DFT results

r2SCAN+rVV10 gives Na2PtI6 in P-31m, #162 a formation energy from the elements of -0.62 eV/atom.
DFT-r2SCAN gives half-Heusler ScAuSn in F-43m a formation energy from the elements of -0.85 eV/atom.
HSEsol predicts that rock-salt CaTe has a formation energy from the elements of -1.86 eV/atom. Measurements on CaTe (Fm-3m) find a formation enthalpy of -65 kcal/mol (NaCl type, 298 K).
DFT-HSE06 predicts that LiLa2RuO6 in P21/c has a formation energy from the elements of -2.55 eV/atom.
r2SCAN+U predicts that BaNi2(AsO4)2 in R-3 has a formation energy from the elements of -1.84 eV/atom.
DFT-PBE predicts that rhombohedral BiFeO3 in R3c has a formation energy from the elements of -1.21 eV/atom.
DFT-r2SCAN predicts that LiPtSn4 in I4/mcm, #140 has a formation energy from the elements of -0.28 eV/atom.
DFT-r2SCAN gives NaCuFe2S4 in P-1, #2 a formation energy from the elements of -0.65 eV/atom.